First-principles data

[MACE-MPA-0 (machine-learned potential)] Si2GeSn (Cm), +1% uniaxial strain along [100], other dimensions held: elastic strain energy = 0.764 meV per atom, uniaxial stress σ (positive in tension) = 1.002 GPa